- SiGe [Pmna], (100) facet, 7.9 Å film, hydrogen-capped: HSE06@PBE theoretical minimum direct band gap 1.760 eV
- Cr3NiSb4 [P-3m1], (10-10) facet, 3.4 Å film: DFT (PBEsol) workfunction 4.61 eV
- W2SeTe3 [C2/m], two-dimensional structure, 1 layer: HSE06@PBE (remark: doubtful) ionization potential 4.75 eV
- Mg2SnSiN4 [I-4], (100) facet, 4.7 Å film: PBE+D3 (remark: doubtful: it includes the strain energy of another functional's geometry) surface energy per unit area 1.87 J m-2
- Y4Bi2NbSbO14 [C2/m]: DFT (PBE) mean atomic volume 14.1 A^3/atom
- tolbachite (copper(II) chloride) [C2/m], two-dimensional structure, 3 layers: SevenNet-0+D3(BJ) (machine-learned potential) energy of cleavage 0.21 J m-2
- Ga5AlAs6 [P3m1]: DFT (PBEsol) theoretical maximum gap around the Fermi energy 0.515 eV, theoretical energy of the lowest unoccupied state relative to the highest occupied state 0.515 eV
- Mo [Im-3m], (110) surface, 6.6 Å film: MACE-MPA-0 (machine-learned potential) surface energy per unit area 2.83 J m-2 [measured: Mo (bcc, Im-3m): mean surface energy 2.2 J/m²]